LDA gives hexagonal PtRu2 [P-6m2, #187] (remark: doubtful: it includes the strain energy of another functional's geometry) a formation energy of 0.1 eV/atom. HISS gives tetragonal Zn2Rh4HfMg [P4/mmm, #123] a density of electronic states g(E) within roughly 0.2 eV on either side of the Fermi level of 0.257 states/eV per atom. MS-B86bl gives tetragonal HfCdN2 [I-42d, #122] an atomic volume of 16 Å³/atom. PBEsol gives cubic GaPtGe [F-43m, #216] a second-order elastic constant C44 of 29.72 GPa, a ħω_p (directional average) of 6.739 eV, a direction-averaged ρλ of 10.89 10⁻¹⁶ Ω m², a ν (Hill average) of 0.410, a polycrystalline P-wave velocity of 3.937 km/s and a vt (polycrystal) of 1.538 km/s. HSE06 predicts that tetragonal GaPt2CdBa [I-4m2, #119] has an atomic volume of 23 Å³/atom. HSE06 gives tetragonal AuGeP2 [I-42d, #122] a density of electronic states g(E) within roughly 0.2 eV on either side of the Fermi level of 0.413 states/eV per atom. r2SCAN gives tetragonal Pd5Ti3 [P4/mmm, #123] a lowest q = 0 optical phonon frequency ν_opt (minus sign if imaginary) of 63.65 cm-1. HSE06+D3 predicts that monoclinic AgNCO [P21/m, #11] (under uniaxial strain of -4.5% in the [100] direction, other dimensions fixed) has a calculated E_gap of 4.5 eV.